Computed values

compound  system  theory  remark  energy of the transition state relative to the gas-phase reactant [eV]
the reaction HCHO* → CH2* + O* on Ru(0001) precovered with 1.3 hfac per nm²  1.59 nm² cell, hfac: hexafluoroacetylacetonate  r²SCAN+rVV10//rev-vdW-DF2  the same calculation in rev-vdW-DF2 missed its lab check on clean surfaces' barriers; any barrier to entering the layer is left out  -0.74
reaction Mo(PhEt)2* → Mo(PhEt)* + PhEt* on Mo(321) precovered with 7.8 H per nm²  1.67 nm² cell, PhEt: ethylbenzene  r²SCAN+rVV10//rev-vdW-DF2  the same calculation in rev-vdW-DF2 missed its lab check on clean surfaces' barriers; any barrier to entering the layer is left out; DFT didn't follow the whole path  -4.98